RhSi (P213), B20 structure by DFT-r2SCAN -> q_Bader(Rh), site coordinated by 7 Si + 6 Rh -0.85 e, q_Bader(Si), site coordinated by 7 Rh + 6 Si 0.85 e
silicon vacancy close to the Si(001)/Si2N2O interface, 0.9 Å into the Si from interface 1, at a site bonded to 2 N + 2 Si, Fermi level at the VBM of Si, against Si by HISS (remark: one site in one model; a nearby site is lower; a lower state of another sort isn't counted; includes a wider rearrangement of the stack; its rebonding leaves an atom further out short of a bond; not checked against measurements) -> formation energy (q = +2) 3.91 eV, formation energy (q = -2) 7.66 eV